Calculated properties

Task: estimate the r2SCAN+rVV10 result for LaAgSb [P6$_{3}$/mmc].
Answer: Sb 5s electron count per atom (filled states) 1.5, centroid of the occupied Sb 5s PDOS (E$_{F}$ = 0) -9.98 eV, Sb 5p electron count per atom (filled states) 3.8 and centroid of the occupied Sb 5p PDOS (E$_{F}$ = 0) -2.91 eV

Q: What does DFT-r2SCAN give for Pt$_{2}$As$_{2}$O$_{7}$ [Fd$\bar{3}$m]?
A: The heat of formation is -0.67 eV per atom.

Q: What does DFT-r2SCAN give for Th$_{2}$N$_{2}$Se [P$\bar{3}$m1]?
A: The density of states effective mass for electrons is 0.60 mₑ, the electron effective density of states (Nc) at 300 K is 1.2e+19 cm^-3, the energy offset of the second conduction band from the first is 1.65 eV, the m$_{h}$ is 1.0 mₑ, the m*$_{DOS}$,h is 2.8 mₑ and the N$_{v}$ at 300 K is 1.2e+20 cm^-3.

Q: What does DFT-r2SCAN give for RhPt$_{6}$Cu$_{2}$ [P4$_{2}$/mnm]?
A: The spectral reflectance R(λ) at 450 nm is 69 %, the spectral reflectance R(λ) at 550 nm is 73 %, the spectral reflectance R(λ) at 633 nm is 75 % and the spectral reflectance R(λ) at 650 nm is 75 %.

Task: estimate the r2SCAN+rVV10 result for C$_{12}$H$_{14}$N$_{2}$O$_{3}$S$_{3}$ [P$\bar{1}$].
Answer: m$_{e}$* 4.70 mₑ

Task: estimate the r2SCAN+rVV10 result for C$_{13}$H$_{19}$NO$_{6}$ [P2$_{1}$].
Answer: theoretical minimum direct band gap 4.82 eV

Q: What does r2SCAN+rVV10 shifted to the HSE06 gap give for Fr$_{2}$TeS$_{2}$ [Cmc2$_{1}$]?
A: The theoretical absorption threshold measured from the band-gap energy is 0.05 eV, the E$_{onset}$ (direct absorption, α = 10/μm) is 2.66 eV, the coefficient of direct absorption for 589 nm light is 0.00 per μm and the ideal solar cell efficiency for a 0.5 μm thick absorber with direct absorption only is 18.3 %.

Q: What does DFT-r2SCAN give for LaNiN$_{3}$ [C2/m]?
A: The heat of formation is -0.58 eV per atom.

Task: estimate the r2SCAN+rVV10 result for K$_{3}$HoY$_{2}$Se$_{6}$ [C2/m].
Answer: energy separation between the two highest valence bands 0.00 eV

Q: What does DFT-r2SCAN give for Ca2Ir2Sn [C2/c]?
A: The (ρλ)_max (worst transport axis) is 130 ×10⁻¹⁶ Ω m².

Q: What does DFT-r2SCAN give for ScPtSn [P-62c]?
A: The DOS at E$_{F}$ is 0.43 per eV per atom.

Q: What does DFT-r2SCAN give for Ca$_{3}$Ga$_{2}$Ge$_{2}$ [Immm]?
A: The elastic constant C$_{11}$ is 139 GPa, the elastic constant C$_{12}$ is 17.4 GPa, the elastic constant C$_{13}$ is 25.4 GPa, the elastic constant C$_{22}$ is 91.6 GPa, the elastic constant C$_{23}$ is 23.2 GPa and the elastic constant C$_{33}$ is 120 GPa.

Q: What does DFT-r2SCAN give for ZrTi$_{2}$Te [Cmcm]?
A: The Ti quadrupolar coupling magnitude is 11.5 MHz, the frequency of the uppermost Ti NQR line is 2.41 MHz, the electric field gradient V$_{zz}$ at Te is -2.98 ×10²¹ V/m² and the tellurium electric field gradient (EFG) asymmetry parameter is 0.39.

Task: estimate the DFT-r2SCAN result for V$_{2}$NiAu [P4/mmm] (remark: With all its spins parallel, the crystal lies 69 meV per spin above this order in r2SCAN, which is far less than in the model. So its spins don't follow the model, and none of these values can be relied on).
Answer: average vanadium spin moment with its induced spin polarisation included 1.77 μB

Task: estimate the DFT-r2SCAN result for Mg3Ir4Sn [Pmmm].
Answer: minimum Mg–Ir interatomic distance 2.65 Å and minimum Ir–Sn interatomic distance 2.70 Å

Q: What does DFT-r2SCAN give for Mg$_{2}$CuSn [P2$_{1}$/m]?
A: The shear modulus G is 26.1 GPa, the Young modulus is 68.4 GPa, the ν is 0.31, the theoretical density is 4.90 g/cc, the incompressibility K is 57.3 GPa and the A$_{U}$ is 1.6.

Q: What does r2SCAN+U give for triclinic Na2FeU2(C2O4)6·4H2O [P-1]?
A: The average Bader volume of Na is 9.4 Å3, the average Bader volume of Fe is 9.8 Å3, the average Bader volume of U is 15.7 Å3, the average Bader volume of H is 1.8 Å3, the average Bader volume of C is 5.0 Å3 and the average Bader volume of O is 15.6 Å3.

Q: What does DFT-r2SCAN give for La12Ni6Zn [Im-3]?
A: The spectral reflectance R(λ) at 450 nm is 53 %, the spectral reflectance R(λ) at 550 nm is 58 %, the spectral reflectance R(λ) at 633 nm is 62 % and the spectral reflectance R(λ) at 650 nm is 63 %.

Task: estimate the r2SCAN + spin-orbit coupling result for Sr(OH)I·4H$_{2}$O [P$\bar{1}$].
Answer: energy separation of the spin-split valence bands 0.00 meV, coefficient α of the SOC-induced valence-band spin splitting 0.00 eV Å, SOC-induced conduction-band spin splitting 0.00 meV and conduction-band spin-splitting constant α 0.00 eV Å

Q: What does r2SCAN+rVV10 give for BaIrSb [P2$_{1}$3]?
A: The atomic volume is 28.9 A^3/atom.

Q: What does r2SCAN+rVV10 shifted to the HSE06 gap give for Ce(IO$_{3}$)$_{4}$ [P4$_{2}$/n]?
A: The ordinary index n$_{o}$ at 589 nm (E ⊥ c) is 2.18 and the refractive index n in the crystallographic c direction at λ = 589 nm is 2.31.

Q: What does r2SCAN+rVV10 give for Tl$_{2}$PbSiO$_{4}$ [Pmn2$_{1}$]?
A: The Tl 6s electron count per atom (filled states) is 1.7, the occupied Tl 6s band center relative to the valence band maximum is -3.70 eV, the Tl 6p electron count per atom (filled states) is 0.8, the occupied Tl 6p band center relative to the valence band maximum is -3.18 eV, the Pb 6s electron count per atom (filled states) is 1.7 and the occupied Pb 6s band center relative to the valence band maximum is -5.98 eV.

Q: What does DFT-r2SCAN give for Ba$_{2}$MgB$_{2}$S$_{6}$ [C2/m]?
A: The electric field gradient V$_{zz}$ at Ba is 5.95 ×10²¹ V/m², the barium electric field gradient (EFG) asymmetry parameter is 0.14, the Ba quadrupolar coupling magnitude is 33.9 MHz, the frequency of the uppermost Ba NQR line is 17.0 MHz, the electric field gradient V$_{zz}$ at Mg is 2.02 ×10²¹ V/m² and the magnesium electric field gradient (EFG) asymmetry parameter is 0.26.

Q: What does r2SCAN shifted to the HSE06 gap give for SrCuV$_{2}$O$_{7}$ [Pnma]?
A: The index of refraction along a at a wavelength of 589 nm is 2.07, the refractive index along the b axis at 589 nm is 2.06 and the refractive index n in the crystallographic c direction at λ = 589 nm is 1.95.